Hg$_4$SnSe$_2$Te$_3$ (Cm) was studied in r2SCAN, where its ΔH$_f$ equals -0.2 eV/atom.
Within PBEsol, Si$_3$Ge$_7$ (R3m) (under biaxial strain of -1% in the (0001) plane) is found to have a cell volume per atom of 22 Å³/atom.
InAl$_3$Ba$_2$O$_8$ (P3) was studied in PBEsol, where its ε$_∞$ (isotropic average) equals 3.282, its static refractive index n(0) averaged over directions equals 1.812 and its optical anisotropy Δn (n$_e$ − n$_o$) equals -0.026.
Within SOGGA, Sn4SSeTe2 (R3m) (remark: without LO-TO splitting) is found to have a highest phonon wavenumber at q = 0 (without LO–TO splitting) of 193 cm^-1.
Al$_3$YN$_4$ (I$\bar{4}$2m) (keeping the YGa$_3$N$_4$ lattice) was studied in optB88-vdW, where its theoretical min. direct gap equals 2.787 eV.
Within PBEsol, NiPdSi$_2$ (P4/mmm) (remark: doubtful: it relaxed to a cell whose proportions differ from the given one's by over 8%) is found to have a C$_{13}$ of 183.8 GPa, a C$_{33}$ of 189.9 GPa, a C$_{44}$ of 34.31 GPa, a directionally averaged bare plasma frequency of 6.602 eV, an intraband plasma energy for polarisation parallel to the basal plane of 6.543 eV and an ω$_p$ ∥ c of 6.717 eV.
YFI$_2$ (P6$_3$/mmc) (under biaxial strain of +1.5% in the (11$\bar{2}$0) plane) was studied in HSE06+D3, where its a-axis length equals 4.113 Å, its unit-cell edge length c equals 16.19 Å, its crystal density equals 5.121 g/cm³, its ⟨d$_{NN}$⟩ equals 2.761 Å, its shortest F–X distance (X in the first shell) equals 2.343 Å and its longest F bond length in the first coordination shell equals 2.400 Å.
Within r2SCAN, MoB$_3$ (R$\bar{3}$m) (under biaxial strain of +0.8% in the (0001) plane) is found to have a (0001) out-of-plane strain of -0.574 %.